{"formula": "Sc2PBr3", "sg": "P4/mmm, No. 123", "case": "Te incorporated on the P sublattice, 1/4 substitution", "xc": "GGA-PBE", "unit-cell parameter a [angstrom]": 5.471, "lattice parameter c [angstrom]": 5.313, "average distance from the impurity site to the 4 nearest atoms [angstrom]": 2.971, "ΔV/V (per-atom volumes) [%]": 3.556}
{"formula": "ZrSnS2Se2", "sg": "P3m1, No. 156", "case": "In incorporated on the Sn sublattice, 1/4 substitution", "xc": "r²SCAN+D3(BJ)", "unit-cell parameter a [angstrom]": 3.719, "lattice parameter c [angstrom]": 12.18, "average distance from the impurity site to the 6 nearest atoms [angstrom]": 2.682, "ΔV/V (per-atom volumes) [%]": -0.082}